Q: What does r2SCAN meta-GGA give for a Pd substitutional on B (Pd_{B}) in BN (boron nitride) [F-43m] (remark: the spin is unsure)?
A: The local moment on the Pd atom (charge 0, in its PAW sphere) is 1.30 μB, the local moment on the Pd atom (charge -1, in its PAW sphere) is 0.95 μB and the local moment on the Pd atom (charge -2, in its PAW sphere) is 0.51 μB.